1. AlH2Br adsorbed on W(110): rev-vdW-DF2 (remark: some starts fell apart, so it may be short-lived) shortest bond from adsorbate Al to surface W 2.65 Å, shortest bond from adsorbate H to surface W 1.82 Å, Al-Br bond length within the adsorbate 2.26 Å, Al-H bond length within the adsorbate 1.83 Å